First-principles data

[PBEsol on rescaled r²SCAN geometries] MoSi₂ in I4/mmm, No. 139, V_Si–H complex, H next to 1 Mo and 4 Si (remark: not checked against measurements): binding energy of interstitial H to the vacancy (positive if they attract, without zero-point energy) = 1.50 eV, binding energy of interstitial H to the vacancy (positive if they attract, with zero-point energy from r2SCAN) = 1.57 eV